## Ga1 In1 N2 (P3m1)
vdW-DF-C09 results
atomic volume: 14 Å³ per atom